First-principles data

Task: estimate the r²SCAN result for Y2Co3Si [R-3m].
Answer: formation energy -0.30 eV per atom

Q: What does r²SCAN give for the HfNbC (011) surface [Pmn21]?
A: The surface energy is 2.63 J/m².

Q: What does r²SCAN+rVV10 give for the Cd2ZnSe3 (010) surface [Imm2]?
A: The surface energy is 0.49 J/m².

Q: What does r²SCAN give for the zircon-type LaVO4 (101) surface (remark: on (101), next to La and O)?
A: The barrier to splitting gaseous H2 in r2SCAN is 1.348 eV, the barrier to splitting adsorbed H2 in r2SCAN is 1.45 eV, the transition-state energy for splitting H2 in r2SCAN is 1.35 eV and the energy of H2's fragments side by side in r2SCAN is 1.26 eV.

Q: What does r²SCAN+rVV10 give for the SrAl2Te2Se2 (011) surface [Cccm]?
A: The ionization potential is 6.03 eV.

Task: estimate the DD-RSH-CAM with spin-orbit coupling result for Cd5OS4 [I-4].
Answer: calculated excess of the least direct gap over the band gap by DD-RSH-CAM 0.00 eV

Q: What does r²SCAN+U give for Ba2CoO4 [Pnma]?
A: The net magnetic moment is 0.00 μB per atom.

Q: What does r²SCAN+rVV10 give for RbCrV2O7 [P2/c] (remark: the magnetic order is undecided)?
A: The net magnetic moment is 0.27 μB per atom.

Task: estimate the r²SCAN result for HfNb7Si8O32 [I-42m].
Answer: bulk modulus 220 GPa

Task: estimate the r²SCAN+U result for ZnCo7B16O32 [C2].
Answer: volume 7.9 Å³ per atom

Task: estimate the r²SCAN0 result for rock-salt BaO [Fm-3m].
Answer: volume 21.0 Å³ per atom

Q: What does r²SCAN+rVV10 give for PdIn16Nb15O48 [P1]?
A: The bulk modulus is 51 GPa.

Q: What does r²SCAN give for the Mg6AuIn3 (001) surface [P4/mmm]?
A: The surface energy is 0.75 J/m².

Task: estimate the r²SCAN result for K3AsSe4 [Pnma].
Answer: shear modulus 9 GPa and Young's modulus 22 GPa

Q: What does r²SCAN+rVV10 give for Cu2MgGeTe4 [I-42m]?
A: The elongation of the equilibrium shape is 1, the flatness of the equilibrium shape is 1.16, the mean surface energy of the equilibrium shape is 0.525 J/m², the formation energy of a 5 nm particle is -0.195 eV per atom and the sphericity of the equilibrium shape is 0.96.

Task: estimate the r²SCAN result for CaPd4Ga6 [P-6m2].
Answer: shear modulus 26 GPa and Young's modulus 73 GPa